| compound | space group | method | remark | formation energy per atom [eV atom⁻¹] |
|---|---|---|---|---|
| tetragonal HgMgTe4Zn2 | I-42m | PET-OMat-S+D3(BJ) (machine-learned potential) | - | -0.40 |
| tetragonal PdTiZr | P4/nmm | PBEsol | - | -0.47 |
| monoclinic Ge3N8Si3 | Cc | WC | doubtful: it includes the strain energy of another functional's geometry | -0.62 |
| K2SrZn2S4 | C2/m | vdW-DF3-opt1 | doubtful: it includes the strain energy of another functional's geometry | -1.37 |